Q: What does r²SCAN give for Cs₂TeCl₄I₂ (I4/mmm, tetragonal)?
A: The ρ_calc is 3.851 g/cc, the average nearest-neighbor distance ⟨dNN⟩ is 2.941 Å, the a-axis length is 8.039 Å, the unit-cell parameter c is 10.53 Å and the mean nearest-neighbour distance of I is 2.946 Å.

Q: What does GGA-PBEsol give for Ca₃Cd₂ (Immm, orthorhombic)?
A: The bulk elastic modulus is 29 GPa.

Task: estimate the r²SCAN result for Ba₂Zn₂SiPb (Amm2, orthorhombic).
Answer: mean atomic volume 30 Å³/atom

Q: What does HSE give for Sc₂HfN₃ (P-3m1, trigonal)?
A: The lowest optical-branch frequency at the BZ center (negative for an imaginary mode) is 144.3 1/cm.